3C-SiC (F-43m), Pb on C's site, neutral by HSE06 (partly with r²SCAN force constants) + T-matrix and Boltzmann transport (remark: the same calculation in r2SCAN missed its lab check) -> lattice thermal conductivity at 300 K (1e17 defects/cm³) 536 W/(m K), lattice thermal conductivity at 300 K (1e18 defects/cm³) 507 W/(m K), lattice thermal conductivity at 300 K (1e19 defects/cm³) 380 W/(m K), lattice thermal conductivity at 300 K (1e20 defects/cm³) 153 W/(m K)